crystal & space group & case & method & formation energy [eV per atom] \\
\hline
NaLiBi2Te4 & I-4m2 & 1 + 1 superlattice & PET-OMat-S (machine-learned potential) & -0.48 \\